DFT results

## full-Heusler HfPd2Sn, +1.6% (001) biaxial strain, out-of-plane dimension fixed
PBEsol results
lowest optical phonon frequency at Γ (imaginary shown as negative): 78.75 cm^-1